First-principles data

We ran r2SCAN meta-GGA on a (112)-oriented AlGe2As surface [I-42d, no. 122] and found that its surface energy is 0.8 J/m2.

We ran r2SCAN+rVV10 on the (11-21) surface of LiMg2SbP [P3m1] (remark: perhaps lowered by a distortion) and found that its surface energy is 0.3 J/m2.

We ran r2SCAN meta-GGA on the (100) surface of Zn2BeS3 [P-4m2] and found that its surface energy is 0.6 J/m2.

We ran r2SCAN+rVV10 on a (100)-oriented BiIn4Te3 surface [Pm-3m, no. 221] and found that its surface energy is 0.4 J/m2.

When a (20-1)-oriented β-BiI surface is calculated with r2SCAN+rVV10, the surface energy is 0.1 J/m2.

When a (10-17)-oriented Ti3ON surface [R-3, no. 148] is calculated with r2SCAN meta-GGA, the surface energy is 2.2 J/m2.

When a (10-10)-oriented ordered PbZr0.5Ti0.5O3 surface [R3m, no. 160] is calculated with r2SCAN meta-GGA, the surface energy is 1.0 J/m2.

When a (001)-oriented BaPb4Se5 surface [I4/m, no. 87] is calculated with r2SCAN+rVV10, the surface energy is 0.3 J/m2.